{"formula": "ordered Ga1.75Al0.25O3", "sg": "P-1", "xc": "DFT (r2SCAN)", "single-particle level of the hole polaron measured from the VBM [eV]": 1.80, "EST(h⁺) [eV]": 0.625}
{"formula": "SiP2O7", "sg": "P63/m", "xc": "DFT (r2SCAN)", "single-particle level of the hole polaron measured from the VBM [eV]": 2.48, "EST(h⁺) [eV]": 0.83}
{"formula": "Sr2CuO2Cl", "sg": "R-3m", "xc": "r2SCAN+rVV10", "single-particle level of the hole polaron measured from the VBM [eV]": 1.07, "EST(h⁺) [eV]": 0.49}
{"formula": "K3SnO3(NH2)", "sg": "P-1", "xc": "DFT (r2SCAN)", "single-particle level of the hole polaron measured from the VBM [eV]": 2.58, "EST(h⁺) [eV]": 0.951}
{"formula": "NaDyW2O8", "sg": "I-4", "xc": "DFT (r2SCAN)", "single-particle level of the hole polaron measured from the VBM [eV]": 1.72, "EST(h⁺) [eV]": 0.509}
{"formula": "ErTiO3Br", "sg": "C2/m", "xc": "DFT (r2SCAN)", "single-particle level of the hole polaron measured from the VBM [eV]": 1.67, "EST(h⁺) [eV]": 0.57}
{"formula": "B2S3", "sg": "P21/c", "xc": "r2SCAN+rVV10", "single-particle level of the hole polaron measured from the VBM [eV]": 0.50, "EST(h⁺) [eV]": 0.082}
{"formula": "ErO(NO3)", "sg": "Aem2", "xc": "r2SCAN+rVV10", "single-particle level of the hole polaron measured from the VBM [eV]": 2.23, "EST(h⁺) [eV]": 0.75}